## ordered PtS₁.₅Se₀.₅, neutral S vacancy (site 1 of 3) in a sheet, 36-atom cell, μi = μi(pure element)
DFT-HSE06 results
E_form: 2.09 eV

## corundum-type indium sesquioxide [R3̄c, No. 167], Ca-for-In substitution, 1/16 substitution
r2SCAN+rVV10 results
computed largest Eg near the Fermi energy: 1.952 eV
computed occupied-unoccupied gap: 0.000 eV
experiment: undoped In2O3 (corundum type, R-3c): band gap = 3.0 eV (approximate)

## Pb2CdS3 [Immm], (100) surface, 6.0 Å film
PET-MAD-S 1.6 (machine-learned potential) results
E_surf: 0.75 J/m^2

## Sr2Au3Ga4Bi [C222], Pd substituting for Au (5-fold site), 1 in 9
DFT-r2SCAN results
substitution energy E_sub: -0.24 eV